Calculated properties

| Compound | Symmetry | Method | Main component Vzz of the EFG tensor at Ta [×10²¹ V/m²] | Ta-site field-gradient asymmetry parameter | Magnitude of the Ta quadrupole coupling constant [MHz] | Highest-frequency Ta NQR line [MHz] | Main component Vzz of the EFG tensor at Cr [×10²¹ V/m²] | Cr-site field-gradient asymmetry parameter |
|---|---|---|---|---|---|---|---|---|
| Ta2CrAl3 | R-3m | r²SCAN | 6.30 | 0.01 | 483 | 104 | 0.88 | 0.71 |